Compound; System; Theory; Remark; Result
amorphous Al2O3 surface with an OH density of 7.2 nm⁻²; "reaction [C4H12NSi]* + Mo(C6H6)2 → [C4H12NSi]Mo(C6H6)* + C6H6 at a full inhibitor layer of bis(dimethylamino)dimethylsilane (bound by SiMe2(NMe2)2 + H* → SiC4H12N* + C2H7N; 1.8 per nm²), cell footprint 1.11 nm², gas pressure set to 10 Pa"; transition-state theory on optB88-vdW//r2SCAN+rVV10; "not checked against measurements; a structure isn't fully relaxed; from a constrained structure, not a true saddle; one patch of a glass that a learned potential made; the slab has a lower form; the true top may be higher; with estimated vibrations"; log10 of the reaction probability at 250 °C -17.9
silyl-transfer reaction MoO2Cl2 + SiH2Cl2 → MoO2(SiHCl2)Cl + HCl in the gas phase; -; transition-state theory with Eckart tunneling on ωB97M-V//ωB97X-D3(BJ); not checked against measurements; "log10 P_rxn (per collision, T = 100 °C, high-pressure limit) -29.0; log10 P_rxn (per collision, T = 200 °C, high-pressure limit) -24.0; log10 P_rxn (per collision, T = 300 °C, high-pressure limit) -20.7; log10 P_rxn (per collision, T = 400 °C, high-pressure limit) -18.3"
vapor-phase oxidative addition (OA) step RhCl(CO)2 + H2O → RhH(OH)Cl(CO)2; -; transition-state theory with Eckart tunneling on ωB97M-V//ωB97X-D3(BJ); "this method missed its lab check on rates; may be far slower at low pressure"; "log10 P_rxn (per collision, T = 100 °C, high-pressure limit) -14.9; log10 P_rxn (per collision, T = 200 °C, high-pressure limit) -12.8; log10 P_rxn (per collision, T = 300 °C, high-pressure limit) -11.3; log10 P_rxn (per collision, T = 400 °C, high-pressure limit) -10.3"
gas-phase ligand exchange Ru(CH3)Cp(CO)2 + Si2H6 → RuHCp(CO)2 + CH3SiH2SiH3; -; transition-state theory with Eckart tunneling on ωB97M-V//ωB97X-D3(BJ); "not checked against measurements; part of the path wasn't followed, so the barrier may be higher"; "log10 P_rxn (per collision, T = 100 °C, high-pressure limit) -31.1; log10 P_rxn (per collision, T = 200 °C, high-pressure limit) -25.7; log10 P_rxn (per collision, T = 300 °C, high-pressure limit) -22.2; log10 P_rxn (per collision, T = 400 °C, high-pressure limit) -19.7"